DFT results

Ta8NbS (P4/nmm) by r2SCAN+rVV10 → volume 17.6 Å³ per atom
Cs3K2Co2F12 (No. 6) by r2SCAN+U → volume 18.0 Å³ per atom